Calculated properties

## a-InGaZnO$_4$ (cooling rate 270 K/ps), O atom (bonded to 1 In, 1 Ga and 1 Zn; 3.04 Å from the defect) at an O vacancy (charge 0; the missing O was bonded to 1 In, 1 Ga and 2 Zn; nearest metals Ga at 1.5 Å, Zn at 1.8 Å, In at 2.3 Å, Zn at 2.6 Å and Ga at 3.4 Å)
r2SCAN results
remark: such values missed their lab check; a learned potential made the glass; the structure isn't a minimum in HSE06; includes a lasting rearrangement of the glass
quadrupole coupling C_Q of ¹⁷O: 4.49 MHz
field-gradient asymmetry η: 0.83